First-principles data

Within r²SCAN+rVV10, P substituting for N at the 180° domain wall on (10-10) in wurtzite AlN (zigzag IDB* wall, defect charge q = 0, A_wall = 185 Å² per defect, flat-wall switching path) (remark: not checked against measurements) is found to have an activation energy for the domain wall to step through the defect (easier direction) of 5.928 eV, an Ea for the wall step through the defect, harder direction of 6.002 eV, an overall DW propagation barrier across the defect site (easier direction) of 6.084 eV, a ΔE_barrier for the DW to pass the defect, overall, harder direction of 6.124 eV and an activation energy for motion of an equal area of pristine domain wall of 6.034 eV.

Within HSE06 on r²SCAN+rVV10 geometries, Lu in place of Hf at the 180° domain wall on (010) in polar orthorhombic (Pca21) Hf0.5Zr0.5O2 (with the tetragonal pattern reversed and the polar layers in register, which is locally Pbca, cations ordered in planes that alternate along c, charge -1, defect at (0, 0, 0) of the non-polar parent's cell, one defect per 53 Å² of wall, wall moving with oxygen crossing the cation plane) (remark: not checked against measurements; uncorrected for its images' field, which can attract the wall) is found to have an activation energy for the domain wall to step through the defect (easier direction) of 0.966 eV, an Ea for the wall step through the defect, harder direction of 0.983 eV, an overall DW propagation barrier across the defect site (easier direction) of 0.966 eV and a ΔE_barrier for the DW to pass the defect, overall, harder direction of 0.983 eV.

Mg on the Hf sublattice at the 180° domain boundary on (100) in polar orthorhombic HfO2 (Pca2_1, No. 29) (tetragonal mode flipped across the wall, polar layers aligned, charge state -2, fractional position (0, 0, 0) in the non-polar parent cell, 1 defect per 51 Å² of wall, O passing through the cation plane as the wall moves) was studied in r²SCAN on r²SCAN+rVV10 geometries (remark: not checked against measurements; uncorrected for its images' field, which can attract the wall), where its activation energy for the domain wall to step through the defect (easier direction) equals 0.027 eV, its Ea for the wall step through the defect, harder direction equals 0.502 eV, its overall DW propagation barrier across the defect site (easier direction) equals 0.424 eV and its ΔE_barrier for the DW to pass the defect, overall, harder direction equals 0.502 eV.

Within LDA on r²SCAN+rVV10 geometries, F substituting for N at the 180° domain wall on (21-30) in wurtzite GaN (stepped IDB* (a kink each 2½ cells), propagating through movement of those kinks, net defect charge +2, one defect in each 87 Å² of wall) (remark: not checked against measurements; uncorrected for its images' field, which can attract the wall) is found to have an activation energy for the domain wall to step through the defect (easier direction) of 0.685 eV, an Ea for the wall step through the defect, harder direction of 0.691 eV, an overall DW propagation barrier across the defect site (easier direction) of 1.503 eV and a ΔE_barrier for the DW to pass the defect, overall, harder direction of 1.586 eV.

Within LDA on r²SCAN+rVV10 geometries, Ta on the Hf sublattice at the 180° domain boundary on (010) in polar orthorhombic HfO2 (Pca2_1, No. 29) (defect of charge +1 at (0, 0, 0) in paraelectric parent coordinates, one per 53 Å² of wall, tetragonal pattern unreversed, polar layers unshifted, oxygen staying within its cation tetrahedron as the wall advances) (remark: not checked against measurements; uncorrected for its images' field, which can attract the wall; may be far too low, as this method favours a form midway through the step) is found to have an activation energy for the domain wall to step through the defect (easier direction) of 0.380 eV and an Ea for the wall step through the defect, harder direction of 0.400 eV.

Cr on the Hf sublattice at the 180° domain boundary on (010) in polar orthorhombic Hf0.5Zr0.5O2 (Pca2_1, No. 29) (wall: locally Pbca with tetragonal pattern reversed and polar layers in register, cation order: alternating planes along c, charge: -1, defect position: (0, 0, 0) in nonpolar parent cell, wall area per defect: 53 Å², wall motion: O crosses cation plane) was studied in r²SCAN on r²SCAN+rVV10 geometries (remark: not checked against measurements; uncorrected for its images' field, which can attract the wall), where its activation energy for the domain wall to step through the defect (easier direction) equals 0.763 eV, its Ea for the wall step through the defect, harder direction equals 0.911 eV, its overall DW propagation barrier across the defect site (easier direction) equals 0.930 eV and its ΔE_barrier for the DW to pass the defect, overall, harder direction equals 0.943 eV.

Si in place of Hf at the 180° domain wall on (010) in polar orthorhombic (Pca21) Hf0.5Zr0.5O2 (with the tetragonal pattern reversed and the polar layers in register, which is locally Pbca, cations ordered in planes that alternate along c, at +1% biaxial strain across the polar axis, charge 0, defect at (0, 0, 0) of the non-polar parent's cell, one defect per 53 Å² of wall, wall moving with oxygen crossing the cation plane) was studied in HSE06 on r²SCAN+rVV10 geometries (remark: not checked against measurements; a lower path may be missing), where its activation energy for the domain wall to step through the defect (easier direction) equals 0.773 eV, its Ea for the wall step through the defect, harder direction equals 1.053 eV, its overall DW propagation barrier across the defect site (easier direction) equals 1.370 eV and its ΔE_barrier for the DW to pass the defect, overall, harder direction equals 1.370 eV.

V_O point defect at the 180° DW on (010) in o-HfO2 (Pca2_1) (with the tetragonal pattern reversed and the polar layers in register, which is locally Pbca, at -2% biaxial strain across the polar axis, charge 0, defect at (0.25, 0.75, 0.25) of the non-polar parent's cell, 3-fold O site, one defect per 52 Å² of wall, wall moving with oxygen crossing the cation plane) was studied in HSE06 on r²SCAN+rVV10 geometries (remark: not checked against measurements), where its activation energy for the domain wall to step through the defect (easier direction) equals 0.715 eV, its Ea for the wall step through the defect, harder direction equals 0.786 eV, its overall DW propagation barrier across the defect site (easier direction) equals 0.892 eV, its ΔE_barrier for the DW to pass the defect, overall, harder direction equals 0.910 eV and its activation energy for motion of an equal area of pristine domain wall equals 0.831 eV.